Calculated properties

crystal  case  method  remark  intrinsic-atomic-orbital (IAO) charge of Se (ground state) [e]
Si3N4 on the polar faces of Al0.25Ga0.75N  added Se atom (bonded to 2 Si at 2.29 to 2.30 Å and 1 Al at 2.38 Å; 1.4 Å into the amorphous Si3N4 from the interface at the metal face (0001) of Al0.25Ga0.75N) at an N dangling bond (backed by two Si and one Al) with Se in place of the N (charge +2; 1.4 Å into the amorphous Si3N4 from the interface at the metal face (0001) of Al0.25Ga0.75N) in a stack  HSE06  one small model of the interface; includes a wider rearrangement of the stack; its carriers may lie in a trap of the stack's own; a bond of the stack has broken  -0.20